DFT results

At the r²SCAN with HSE06 band edges level, Mo on Sc's site in cubic Sc2O3 (Ia-3) (on the 8a site with 6 O neighbours at a mean 2.12 Å) (remark: a charge may not be stable) shows a lowest stable charge of -2 e. At the r²SCAN with HSE06 band edges level, a substitutional rhenium impurity at the titanium site (ReTi) in rutile (TiO₂) (remark: a charge may not be stable; a further charge may be stable) shows a lowest stable charge of -3 e. At the DD-RSH-CAM level, interstitial Fe in ZnTe (F-43m) (remark: a lower state may be missing; the guest may have taken a host atom's site; this method missed its lab check) shows a lowest stable charge of 0.00 e.